## In-Ga-Zn oxide (amorphous, 5:1:6 metal atomic ratio), O atom (neighbours In at 2.02 Å (which has 5 O), In at 2.19 Å (6 O), In at 2.20 Å (7 O); 2.93 Å from the defect) at an O vacancy (charge +2; the missing O was bonded to 1 In and 3 Zn; nearest metals Zn at 1.8 Å, Zn at 2.4 Å, Zn at 2.5 Å, Zn at 2.9 Å and In at 3.2 Å), broadened by 1 eV, energy scale aligned to the experimental peak of ZnO
LAK with a full core hole on r2SCAN geometries results
remark: not checked against measurements; a learned potential made the glass
O K-edge absorption cross section at the 1st of 3 peaks: 0.78 Mb
O K-edge XAS peak cross-section (peak 2 of 3): 0.68 Mb
absolute height of the 3rd of 3 oxygen K-edge absorption peaks: 0.46 Mb

## monoclinic HfO₂, hafnium-site scandium next to oxygen-site carbon, charge +3, at a 3-fold site of O, C1 symmetry, local vibrational mode: the highest of 3, mainly a stretch of O-C
DFT-r2SCAN results
remark: its lab check passed, but had no case like this
harmonic isotope shift ν(¹³C) − ν(¹²C) for substitution of the defect C atom: -30.5 cm-1
¹⁶O → ¹⁸O isotope shift of the harmonic frequency for an O atom 1.32 Å from the defect C atom: -19.3 cm-1

## amorphous Ga-Zn oxide (Ga:Zn = 5:1), Ga atom (neighbours O at 1.92, 1.94, 1.96, 2.01 and 2.02 Å; nearest metal Ga at 3.00 Å; 3.81 Å from the defect) at an O vacancy (charge +1; the missing O was bonded to 2 Ga and 1 Zn; nearest metals Ga at 1.6 Å, Ga at 1.7 Å, Zn at 2.2 Å, Ga at 2.9 Å and Ga at 3.2 Å)
DFT-r2SCAN results
remark: a learned potential made the glass; this form is never the stable one in HSE06
atomic s spin population ρ_s in the PAW sphere: 0.004 electrons
spin-up minus spin-down p occupancy of the atom's PAW sphere: 0.003 electrons
atomic d spin population ρ_d within the PAW radius: 0.001 electrons

## Ca–Nb pair (neutral atoms, isolated), lowest electronic state identified
scalar-relativistic r2SCAN results
energy difference ΔE between the second-lowest and lowest electronic configurations found at a separation of 2 Å: 0.50 eV
energy difference ΔE between the second-lowest and lowest electronic configurations found at a separation of 2.2 Å: 0.42 eV
energy difference ΔE between the second-lowest and lowest electronic configurations found at a separation of 2.4 Å: 0.36 eV